Computed values

Calculations on Nb6AlAu [Pm-3] with PET-MAD-S 1.6 (machine-learned potential) (remark: doubtful: the cell and its end members may not have kept one structure) yield an energy of mixing from Nb3Au and Nb3Al in the Pm-3n structure of -13.75 meV/atom.